Computed values

anatase-type ZrO2 (space group I41/amd)
functional: rigid-ion Morse (force field)
energy relative to the P3121 structure: -752.3 meV/atom

Co5Mn3 (space group Pmm2)
functional: PBEsol
density of states within about 0.2 eV of the Fermi level: 1.351 states/eV per atom
spin polarisation near the Fermi level: -1.26 %
largest spin moment on one atom: 1.277 μB

TiNbSi2As2 (space group P4mm)
functional: TM
volume: 15.6 Å³ per atom

Hf4Pt3Ag (space group Pm)
functional: r2SCAN+rVV10
density of states within about 0.2 eV of the Fermi level: 0.483 states/eV per atom

CdSnSeTe (space group Amm2)
functional: r2SCAN+rVV10
density: 6.540 g/cm³
mean distance to the nearest neighbour: 2.846 Å
lattice constant a: 4.371 Å
lattice constant b: 4.091 Å
lattice constant c: 12.43 Å
mean distance from the Cd site to its 5 nearest neighbours: 2.996 Å

Sr2LuInTe4 (space group Imma), C2/m order with 46% unlike pairs
functional: r2SCAN
theoretical band gap: 0.34 eV

ReFe2Si3 (space group Cmmm), on the lattice of MnFe2Si3
functional: r2SCAN
remark: doubtful
orbital moment of the most magnetic element: 0.027 μB

C54 TiGe2, +1.5% uniaxial strain along [010]
functional: PBEsol
density of states within about 0.2 eV of the Fermi level: 0.363 states/eV per atom
energy relative to the unstrained cell: 2.268 meV/atom
uniaxial stress, positive in tension: 3.528 GPa